Simulation summary

* TiV2NiSi2 [No. 166], -4.5% biaxial strain in the (0001) plane, other dimensions held: DFT-r2SCAN mean nearest-neighbour distance 2.371 Å, shortest Ti–neighbor distance in the first coordination shell 2.536 Å, longest center-to-vertex distance in the Ti coordination polyhedron 2.831 Å